First-principles data

formula & theory & remark & reaction energy (each species adsorbed separately) [eV] \\
\hline
reaction CHNH2* → NH2* + CH* on Si/Ti-terminated C54-TiSi2(131) (axes a < b < c) & rev-vdW-DF2 & not checked against measurements & -0.69 \\